Calculated properties

| Crystal | Case | Theory | Remark | ⟨ECoN⟩ of La | Mean lanthanum bond length ⟨d⟩ [angstrom] | Mean net atomic charge of La from Bader analysis [e] | Nearest-neighbor La–La distance [angstrom] | Minimum distance between La and the oxygen vacancy [angstrom] | Bond-vector change averaged over bonds far from the dopants [angstrom] |
|---|---|---|---|---|---|---|---|---|---|
| free-standing (101) slab of tetragonal (P42/nmc) ZrO₂ with 6 cation layers | indices based on a 3.6 × 3.6 × 5.2 Å cell, 2 H₂O uptake on each face, 2 La on the Zr sublattice with 1 O vacancy per 45 Å² cell, dopants in the innermost layers | r2SCAN+rVV10 | not checked against measurements | 7.75 | 2.441 | 2.15 | 3.82 | 4.02 | 0.14 |
| free-standing (101) slab of tetragonal (P42/nmc) Hf₀.₅Zr₀.₅O₂ with 6 cation layers | indexed on a 3.6 × 3.6 × 5.2 Å cell, Hf and Zr in alternate planes, 1×2 cell, bare, doped with 2 La for Hf and 1 O vacancy per 90 Å² cell, dopants in the second cation layer at the face with the lower vacuum level before doping | r2SCAN+rVV10 | not checked against measurements | 7.85 | 2.434 | 2.15 | 3.65 | 4.03 | 0.05 |